MgAl₂CGe (P3m1), under an applied pressure of 3 GPa; PET-OMat-S (machine-learned potential); volume 15.1 Å³/atom